Simulation summary

Calculations on Mg₂PbCl₆ (P-31m, no. 162) (biaxially strained by +1.5% in the (0001) plane) with HSE06 (remark: doubtful) yield a conduction-band effective mass of 0.85 m₀.
With HSE06, we obtain for Rb₂Na₂Pb₄SbAs₃ (Cm, no. 8) (biaxially strained by -1% in the (001) plane) (remark: doubtful) a conduction-band effective mass of 0.24 m₀.
With HSE06, we obtain for Li₂Si₃O₇ (Pbcm, no. 57) (+0.8% uniaxial strain parallel to [100]) a conduction-band effective mass of 0.55 m₀.
With HSE06, we obtain for zinc-blende CdS (F-43m, no. 216) (+2% uniaxial strain parallel to [110]) a conduction-band effective mass of 0.17 m₀. In experiments on unstrained CdS (hexagonal, P63mc), the electron mass is 0.21 m_e.
Calculations on C₁₅H₁₅N₃O₂ (P-1, no. 2) (external pressure of 2 GPa) with HISS yield a conduction-band effective mass of 2.32 m₀.
With r2SCAN+D3(BJ), we obtain for Ga4Al4TeSe7 (P3m1) (+1.5% biaxial strain in the (0001) plane) a conduction-band effective mass of 0.56 m₀.
With PBEsol, we obtain for AgBi₂S₃F (P2₁/m, no. 11) a conduction-band effective mass of 0.41 m₀.
Calculations on C₁₈H₁₆Cl₂N₄O₂Se₂ (P-1, no. 2) with r2SCAN+D3(BJ) yield a conduction-band effective mass of 2.13 m₀.
With PBEsol, we obtain for ordered Sc₀.₂₅Al₀.₇₅N (R3m, no. 160) (biaxially strained by -2.25% in the (11-20) plane, cell otherwise fixed) a conduction-band effective mass of 0.92 m₀.
With PBEsol, we obtain for Li₂NbVSe₄ (P-6m2, no. 187) a conduction-band effective mass of 1.00 m₀.
With vdW-DF, we obtain for N3Cl (Cmc21) (at 2 GPa) a conduction-band effective mass of 1.50 m₀.
With GFN1-xTB (tight binding), we obtain for ordered Sn₀.₁₂₅Si₀.₈₇₅C (R3m, no. 160) a conduction-band effective mass of 0.78 m₀.
With r2SCAN, we obtain for post-perovskite MgSiO₃ (-1.2% uniaxial strain parallel to [100]) a conduction-band effective mass of 0.40 m₀.
Calculations on Ga₂Se₂Te (I4₁md, no. 109) (biaxially strained by +0.5% in the (100) plane) with MS-PBEl yield a conduction-band effective mass of 0.19 m₀.
Calculations on In₃GaAl₂As₅P (Cm, no. 8) with MS0 yield a conduction-band effective mass of 0.07 m₀.
Calculations on SbCl5 (P63/mmc) (at 1.5 GPa) with HSE06+D3 yield a conduction-band effective mass of 0.39 m₀.
With r2SCAN, we obtain for Cr₂Se₂ClI (Pmm2, no. 25) (remark: doubtful) a conduction-band effective mass of 0.58 m₀.
With HSE06+D3(BJ), we obtain for C₁₄H₈Se₂ (P2₁/c, no. 14) a conduction-band effective mass of 2.00 m₀.
Calculations on CaMgMo₂N₆ (P1, no. 1) (biaxially strained by +2% in the (010) plane) with SCAN yield a conduction-band effective mass of 0.82 m₀.
With TM, we obtain for LaZrNbO₆ (P-31c, no. 163) (remark: doubtful) a conduction-band effective mass of 2.98 m₀.
Calculations on Ge₂H₂Cl₄ (P2₁/c, no. 14) with LDA yield a conduction-band effective mass of 1.61 m₀.
With r2SCAN, we obtain for Ba3ZrSn2O9 (P4/mmm) (at 3 GPa) a conduction-band effective mass of 0.29 m₀.
Calculations on La₂TaNbO₈ (C2, no. 5) (biaxially strained by +1.6% in the (100) plane, cell otherwise fixed) with HSE06 (remark: doubtful) yield a conduction-band effective mass of 1.11 m₀.
Calculations on Rb₂ScSbSe₄ (P2/m, no. 10) with SCAN yield a conduction-band effective mass of 0.35 m₀.